Computed values

Compound	Symmetry	Case	expt.	Theory	Remark	Vacuum work function [eV]
LiPt	#187	(11-20) surface plane, 6.9 Å thick	-	PBE	-	3.65
Pt3Se4Te2	P3m1	sheet, 2 layers	-	r2SCAN	doubtful	4.98
SrAl4	-	(100) film, about 11 Å thick, with Sn for the outermost Al	-	r2SCAN+rVV10	-	3.94
monoclinic TiO	-	(100) surface plane, 5.3 Å thick	TiO (phase not stated): work function = 4.7 eV (photoemission spectroscopy)	rev-vdW-DF2	-	3.00
orthorhombic Cu2GeSe3	-	(100) surface plane, 6.0 Å thick	-	PBE	-	4.79
IrCo4	#12	(100) surface plane, 3.6 Å thick	-	PBE	-	4.55
CoNiGeSi	#25	(110) surface plane, 8.9 Å thick	-	WC	doubtful: the cells may differ in a second way, such as a distortion that only some of them made, so their differences needn't come from the stated change	4.85
Zn	-	(10-10)-oriented slab, ≈12-Å-thick layer	-	PBE	-	4.16
Co2NiSi6	P-3m1	(11-20) surface, 7.5 Å film	-	PBEsol	-	5.06
AuCu3Sn4	#164	(10-10) surface plane, 10.8 Å thick	-	PBE+D3(BJ)	-	4.22
PdNiGe2	#11	(010) surface plane, 3.6 Å thick	-	PW91	-	4.66
ordered W0.5Mo0.5Si2	#67	(110) surface plane, 3.9 Å thick	-	LDA	-	5.20
TiW	#65	(010) surface plane, 13.7 Å thick	-	PBE	-	4.56
rutile VO2	#136	(100) surface plane, 11.3 Å thick	VO2 (P21/c): work function = 4.81 eV	PBEsol	-	5.72
MnAlGe	-	(001)-oriented slab, around 12 angstroms thick, outermost aluminum swapped out for indium	-	PBEsol	-	4.63
ZrNiSi2	#31	(100) surface plane, 7.7 Å thick	-	PBE	-	4.03